Calculated properties

crystal	space group	theory	remark	result	measured
Sn in the Ni matrix (T = 800 K)	-	DFT (r2SCAN)	-	free energy of segregation to grain boundaries -0.728 eV; segregation energy at the deepest site -1.01 eV; volume added per dissolved atom 8.63 Å³	-
BaS (100) (Fm-3m) on top of Ga2Se3 (010) (Cc)	-	r2SCAN+rVV10 with HSE06 band edges	-	valence offset (film less substrate) -0.948 eV; conduction offset (film less substrate) 0.0614 eV	-
InAsP (37.5% P)/InP heterojunction (substrate: InAs0.25P0.75(001))	-	HSE06 with spin–orbit coupling	-	electron barrier from the first layer into the second 0.289 eV; hole barrier from the first layer into the second 0.318 eV; theoretical first layer's gap 0.688 eV; theoretical second layer's gap 1.30 eV	-
ZnTe	F-43m	hybrid DFT (HSE06)	-	theoretical least direct gap 2.32 eV	band gap = 2.25 eV (sphalerite, at Γ)
Zr (0001) (P63/mmc)/Ga2O3 (0001) (R-3c) junction	-	r2SCAN+rVV10	this method failed a lab check: work of separation	work of separation 3.25 J/m²	-
AlSb/HgZnTe (50% Hg) heterojunction (substrate: AlSb(110))	-	HSE06 with spin–orbit coupling	-	hole barrier from the first layer into the second -0.0803 eV; theoretical first layer's gap 1.54 eV; theoretical second layer's gap 0.714 eV	-
Fm-3m Ag(111) on F-43m GaP(111)B	-	r2SCAN+rVV10 with HSE06 band edges	this method failed a lab check: a barrier's change between two metals on one substrate	electron barrier 1.44 eV; hole barrier 0.768 eV	Ag on GaP: Schottky barrier for electrons = 1.2 eV (300 K)
Ti5N2	C2/c	DFT (r2SCAN)	-	volume 13.1 Å³ per atom	-
SrSn0.75Ge0.25O3/K0.5Ag0.5Ta0.75Sb0.25O3 heterojunction (substrate: K0.5Ag0.5Ta0.75Sb0.25O3(001))	-	a dielectric-dependent hybrid with spin–orbit coupling	this method failed a lab check: barrier for electrons	electron barrier from the first layer into the second 0.167 eV	-
P-4m2 InGaAs2(112) [zincblende (110)] on I4mm BaSrTi2O6(100) [perovskite (110)]	-	r2SCAN+rVV10	-	work of separation 1.02 J/m²; shortest distance across 1.95 Å; interface dipole 1.03 eV	-
Zr2InN (0001) (P63/mmc)/HoN (100) (Fm-3m) junction	-	r2SCAN+rVV10	this method failed a lab check: work of separation	work of separation 1.71 J/m²	-
monolayer LaOCl stacked on monolayer GeI2	-	r2SCAN+rVV10 with HSE06 band edges	this method failed a lab check: barrier for holes	hole barrier from the lower sheet into the upper 1.80 eV	-
HfO2 (010) (Pbca)/Ta3N5 (110) (Cmcm) junction	-	r2SCAN+rVV10	-	work of separation 1.90 J/m²; shortest distance across 2.05 Å; interface dipole -0.145 eV	-
MoTe2 (0001) (P63/mmc) on top of SnS2 (0001) (P-3m1), lattice match 2	-	r2SCAN+rVV10 with HSE06 band edges	-	valence offset (film less substrate) 1.49 eV; conduction offset (film less substrate) 0.412 eV	-
BaTiO3 (11-20) (R3m) on top of Ag2ZnSnS4 (001) (I-42m)	-	r2SCAN+rVV10 with HSE06 band edges	-	valence offset (film less substrate) -1.99 eV; conduction offset (film less substrate) 0.348 eV	-
Pb (111) (Fm-3m)/InS (101) (Pnnm) junction	-	r2SCAN+rVV10	-	shortest distance across 2.80 Å; interface dipole -0.819 eV	-